{"compound": "WRu3Si2", "space_group": "P4/mmm", "method": "r²SCAN", "a [Å]": 2.864, "length of lattice vector c [Å]": 9.571}
{"compound": "Mg3Y3Au2Cu", "space_group": "P31m", "system": "neutral Mg-on-Y antisite, 27-atom cell", "method": "SOGGA11", "N(E) within ~0.4 eV of EF [states/eV per atom]": 0.755}
{"compound": "Cd3 Hg5 Te8", "space_group": "No. 8", "system": "substitutional Bi impurity at the Te site (BiTe) (site 6 of 8), substitution level 1/16", "method": "r2SCAN+D3(BJ)-ATM", "remark": "doubtful: the moment doesn't fit the electron count, so bands are partly filled on this k-mesh", "total spin magnetic moment of the cell [μB]": 0.667, "maximum spin magnetic moment on a single atom [μB]": 0.148}
{"compound": "Ge3 S4 Se4 Sn1", "space_group": "No. 1", "method": "rev-vdW-DF2", "me* [m_0]": 0.55}
{"compound": "Al1 Ga1 Mn4", "space_group": "No. 65", "method": "SevenNet-l3i5 (machine-learned potential)", "remark": "doubtful: it relaxed to a cell whose proportions differ from the given one's by over 8%", "shear modulus (VRH average) [GPa]": 62.01, "E_VRH [GPa]": 158.7, "Poisson's ratio (Hill)": 0.279, "longitudinal wave velocity of the polycrystalline aggregate [km/s]": 5.312, "transverse sound velocity vt of the polycrystalline aggregate [km/s]": 2.939, "Debye temperature derived from elastic moduli [K]": 423.5}
{"compound": "As1 Ba1 F1", "space_group": "No. 63", "system": "(0 0 1) surface plane, thickness t = 8.7 Å", "method": "HISS+SOC", "calculated bandgap energy [eV]": 0.0}
{"compound": "Fe4CoSi", "space_group": "P4/mmm", "system": "(101) surface, 10.6 Å film", "method": "r²SCAN", "magnetization M [μ_B/atom]": 2.0}
{"compound": "I3 K2 Rb1", "space_group": "No. 164", "system": "neutral Rb vacancy (VRb), simulation box of 24 atoms", "method": "r²SCAN", "total spin magnetic moment of the cell [μB]": 0.980, "maximum spin magnetic moment on a single atom [μB]": 0.124}
{"compound": "NiZnAs", "space_group": "P4/nmm", "system": "(001) surface, 5.5 Å film", "method": "OFR2", "remark": "doubtful: it includes the strain energy of another functional's geometry", "surface energy γ [J m-2]": 1.0}
{"compound": "ScIn7N8", "space_group": "C2/m", "system": "As substituting for N (site 1 of 4), 1 in 16", "method": "r2SCAN+rVV10", "energy of substitution [eV]": 3.3}
{"compound": "C2 N5 Zr7", "space_group": "No. 2", "system": "neutral antisite N on the C sublattice (NC), simulation box of 28 atoms", "method": "HISS", "N(E) within ~0.4 eV of EF [states/eV per atom]": 0.246}
{"compound": "As1 Ba2 Bi2 Ca2 Cd2 P1", "space_group": "No. 8", "method": "r2SCAN0", "calculated bandgap energy [eV]": 1.7}